DFT results

Mn replacing Cu at the (211) twin in θ CuAl₂, substituting for Cu 2.8 Å from the boundary plane, one solute atom per 0.74 nm² | DFT (r2SCAN) (remark: not checked against measurements) | segregation energy from a substitutional site in bulk CuAl2 (negative if bound): -0.15 eV